First-principles data

Formula & Symmetry & lab value & Method & Remark & Mass density [g/cm^3] \\
\hline
Na2BaFeV2O8 & C2/m & - & r2SCAN+U & - & 4.06 \\
monoclinic Mo₄O₁₁ & Pc, monoclinic & - & r2SCAN+U & - & 4.00 \\
tetragonal UFeAs₂ & P4/nmm, tetragonal & - & r2SCAN & - & 9.78 \\
orthorhombic ScPTe & Pmmn, orthorhombic & - & r2SCAN+rVV10 & - & 5.00 \\
orthorhombic BaAuGa₂Sn & Imm2, orthorhombic & - & r2SCAN & - & 8.03 \\
orthorhombic Cs₈Sb₂Te & Immm, orthorhombic & - & r2SCAN+rVV10 & - & 4.36 \\
RbBrF2 & R-3m & - & r2SCAN & elastically unstable & 3.13 \\
tetragonal BaSnSb & P4/nmm, tetragonal & - & r2SCAN+rVV10 & - & 5.45 \\
orthorhombic La₃IrAg₂ & Cmmm, orthorhombic & - & r2SCAN & - & 8.81 \\
monoclinic CaAu₂GeSe₂S₂ & C2, monoclinic & - & r2SCAN+rVV10 & elastically unstable & 6.17 \\
trigonal TiW₂Te₂Se₄ & P3m1, trigonal & - & r2SCAN+rVV10 & - & 7.84 \\
tetragonal Pt₂TiGa & I4/mmm, tetragonal & - & r2SCAN & - & 14.1 \\
cubic MgAgAu₂ & Fm-3m, cubic & - & r2SCAN & elastically unstable & 12.5 \\
tetragonal LaMgAgSn₂ & I-4m2, tetragonal & - & r2SCAN & - & 6.61 \\
U3TiGe5 & P63/mcm & - & r2SCAN & - & 10.2 \\
tetragonal ordered HgSe₀.₅S₀.₅ & P-4m2, tetragonal & - & r2SCAN+rVV10 & - & 7.80 \\
triclinic Ag₉GaS₆ & P1, triclinic & - & r2SCAN & - & 6.49 \\
monoclinic Rb₃Ca₂NpS₆ & C2/m, monoclinic & - & r2SCAN+rVV10 & - & 3.87 \\
koutekite (Cu₅As₂) & - & Cu5As2 (koutekite): density 8.48 g/cm³ (directly measured) & r2SCAN & - & 8.26 \\
orthorhombic Ba₅Ta₂O₁₀ & Cmc2₁, orthorhombic & - & r2SCAN & - & 6.88 \\
tetragonal Y₂MgNi₄Sn₃ & P-4m2, tetragonal & - & r2SCAN & - & 6.99 \\
orthorhombic Mg₂CuIn₂ & Ibam, orthorhombic & - & r2SCAN & elastically unstable & 5.39 \\
LaRu2Ga3 & Cmcm & - & r2SCAN & - & 8.32 \\
Sc3ZrPt4 & I4/mmm & - & r2SCAN & - & 11.6 \\